## MnCoGe₄ [I4/m, No. 87]
r2SCAN results
ρλ along the worst axis: 32.5 ×10⁻¹⁶ Ω m²
transport spin polarisation: 71 %

## Hf₃TiFe₄ [P4/mmm, No. 123]
r2SCAN results
principal component of the electric field gradient at the titanium site: 0.53 ×10²¹ V/m²
Ti-site field-gradient asymmetry parameter: 0.00
abs(CQ) for Ti: 3.19 MHz
highest Ti NQR frequency: 0.683 MHz